Calculations on a complex of an interstitial H atom and Ge replacing Al (H_{i}–Ge_{Al}) in alpha-Al2O3 [R-3c] (in the q = 0 charge state) with r²SCAN yield a Bader charge of O (mean over 3 atoms 1.9 Å from the defect's centre) of -1.59 e, a Bader charge of O (mean over 3 atoms 2.6 Å from the defect's centre) of -1.58 e, a Bader charge of O (mean over 3 atoms 2.7 Å from the defect's centre) of -1.68 e, a Bader charge of Al (mean over 4 atoms 2.9 Å from the defect's centre) of 2.52 e, a Bader charge of Al (one atom 3.5 Å from the defect's centre) of 2.52 e and a Bader charge of O (mean over 2 atoms 4.2 Å from the defect's centre) of -1.68 e.

With rev-vdW-DF2//r2SCAN+rVV10, we obtain for the reaction H* + H* → H2(g) (recombinative desorption) at neighbouring atoms of two dimers in one row (Si-H and Si-H) on otherwise clean Si(001)-2×1 with one Ge atom replacing the atom at the nearest equivalent top site not bonded to the site (A = 2.36 nm² per surface cell) (remark: not checked against measurements; a bare dimer is flat rather than buckled in some state; includes a rearrangement after desorption) a desorption energy of the gaseous product of -0.46 eV.

With r2SCAN+rVV10, we obtain for a rearranged configuration of F-bearing a-SiO2 after HF adsorption at 4.1 molecules/nm² (surface area of 1.45 nm² per cell) (remark: a rebuilt layer, which a real surface needn't reach; one patch of a glass that a learned potential made) a highest occupied level of the slab's upper half (relative to vacuum) of -8.84 eV and a lowest unoccupied level of the slab's upper half (relative to vacuum) of -2.15 eV.

Calculations on polar Pca2₁ ZrO2 containing Sc on 6.25% of cation sites together with compensating O-site vacancies on 1.56% of O sites (-2% biaxial strain relative to the polar phase's (001) plane, lowest-energy orientation for this phase, one Zr30Sc2O63 SQS cell) with HSE06 on r2SCAN+rVV10 geometries (remark: not checked against measurements) yield a highest filled level relative to the polar Pca21 film's (aligned at the anions) of -0.08 eV and a lowest empty level relative to the polar Pca21 film's (aligned at the anions) of -0.04 eV.

Calculations on the Si-site vacancy at the Ni/Si-terminated surface of the MnP-type NiSi(010) slab (unreconstructed surface) with r2SCAN + transition-state theory with r2SCAN vibrations (remark: this method missed its lab check on pure metals' adatoms; its lowest form is 2 × Si vacancy plus Si on Ni's site plus Ni adatom; a lower form of the defect may exist; this ideal face wouldn't be stable in equilibrium) yield a log10 of the defect's own diffusion coefficient in cm²/s at 300 °C (along [100]) of -9.5, a log10 of the surface mass-transport diffusivity δD in cm³/s at 100 °C (along [100], stoichiometric crystal) of -31.8, a log10 of the surface mass-transport diffusivity δD in cm³/s at 300 °C (along [100], stoichiometric crystal) of -24.1 and a log10 of the surface mass-transport diffusivity δD in cm³/s at 400 °C (along [100], stoichiometric crystal) of -21.9.

With LAK on r2SCAN geometries, we obtain for a Ga atom (bonded to 4 O; 2.83 Å from the defect) at an O vacancy holding one H (charge +1; as H on metal; the missing O was bonded to 1 Ga and 3 Zn; nearest metals Zn at 1.8 Å, Zn at 1.9 Å, Zn at 2.3 Å, Ga at 2.8 Å and Zn at 3.3 Å) in amorphous mixed oxide of indium, gallium and zinc in the atomic proportions 1:3:6 (remark: such values missed their lab check; a learned potential made the glass) a quadrupole coupling C_Q of ⁷¹Ga of 25.4 MHz.

With r2SCAN ΔSCF on r2SCAN+rVV10 geometries, we obtain for an N atom (in C10H31N5Ta, which has no bond to the surface; bonded to H, 2 C and Ta) of reacted Ta(NMe2)5 (turned into C10H31N5Ta (with H from the slab, with no bond to the surface)) on ruthenium (0001) bearing a complete H adlayer in the fcc positions (θ = 0.99 nm⁻²) (remark: not checked against measurements; other products may be lower) an initial-state part of the N 1s shift (relative to N bonded to 2 C and Ta in gaseous Ta(NMe2)5, the mean over its unlike such atoms, after adding the adsorbate-free surface's work function) of 3.93 eV.

Calculations on CH3N* → CH3* + N* on Mo(111) with RPBE//rev-vdW-DF2 (remark: not checked against measurements) yield a reaction energy (each species adsorbed separately) of -0.66 eV.